a free-standing (101) film of 6 cation layers cut from tetragonal (P42/nmc) ZrO2, indexed on a 3.6 × 3.6 × 5.2 Å cell, bare, doped with 1 Ge for Zr per 45 Å² cell, dopants in the second cation layer / PBEsol on r²SCAN+rVV10 geometries (remark: not checked against measurements) / solution energy (taking up rutile GeO2 and giving off monoclinic ZrO2): 0.113 eV per Ge / change on doping in the vacuum-level step (face near the dopants minus far face): -0.20 eV
a free-standing (-111) film of 6 cation layers cut from monoclinic (P21/c) Hf0.5Zr0.5O2, Hf and Zr in alternate planes, bare, doped with 1 Ge for Hf per 44 Å² cell, dopants in the second cation layer / LDA on r²SCAN+rVV10 geometries (remark: not checked against measurements) / solution energy (taking up rutile GeO2 and giving off monoclinic HfO2): 1.040 eV per Ge / change on doping in the vacuum-level step (face near the dopants minus far face): -0.09 eV